Simulation summary

Zr4AuAs (P4/mcc), (101) surface, 4.2 Å film | HSE06 (remark: doubtful: it includes the strain energy of another functional's geometry) | surface energy 1.6 J/m2